[r²SCAN] PbO (I41/a), (001) surface: specific surface energy = 0.3 J/m²
[r2SCAN+rVV10] Al7RuNbSi15O42(O2)3 (#1): density ρ = 3.01 g/cc, atomization energy per atom = 6.26 eV/atom
[r²SCAN] Ti8Pb3O4 (#12): density ρ = 7.89 g/cc, atomization energy per atom = 5.19 eV/atom, Fermi-level density of states = 0.664 per eV per atom
[r²SCAN] Ti2CoBeAl2 (1 1 0) (#63): specific surface energy = 1.8 J/m²
[RPBE] ordered Fe2Ge0.5Si0.5 (0 0 1) (#129) (remark: relaxed again to a c axis 6% longer than its try's): DFT (RPBE) adsorption energy for H* = 0.19 eV, ΔE_CH3* (RPBE) = 0.61 eV, RPBE adsorption energy of H relative to that of CH3 = -0.42 eV
[r²SCAN] Hf2ZrGe3 (2 3 0) (#62): specific surface energy = 1.2 J/m²
[r²SCAN] La2Ce4O11 (#12): density ρ = 6.60 g/cc, energy above the convex hull of competing phases = 27 meV atom⁻¹, atomization energy per atom = 6.92 eV/atom
[r²SCAN] CaSc2O4 (Cmcm), interstitial He: He binding energy (one added atom) = -1.99 eV, change in cell volume induced by one extra helium atom = 5.1 Å3, change in total cell magnetisation on addition of one helium atom = 0.00 Bohr magnetons
[derived from HSE06, and from the study of doping limits (r2SCAN+rVV10, against HSE06's band edges)] Zn3Ga2Al4Se12 (#5): width of the Fermi-level window between the doping limits = 0.60 eV
[r²SCAN] KTiO(OH)3 (10-14) (#148) (remark: perhaps lowered by a distortion): specific surface energy = 0.3 J/m²
[r2SCAN+rVV10] Ag2MgSnSe4 (#82): density ρ = 5.19 g/cc, energy above the convex hull of competing phases = 19 meV atom⁻¹, atomization energy per atom = 3.37 eV/atom
[r2SCAN+rVV10] Ta3P (#121): formation energy per atom = -0.6 eV/atom
[r²SCAN] Sn5V6O24 (#146): net magnetic moment μ = 0.0 μ_B/atom
[r²SCAN] Bi10Cu11Sb2S23 (#6): shear modulus = 21 GPa, Young's modulus = 55 GPa
[r²SCAN] HgZn2Be3Te6 (1 0 0) (#26): specific surface energy = 0.2 J/m²
[r²SCAN] TiNbMoN3 (#146): cell volume per atom = 10 Å3/atom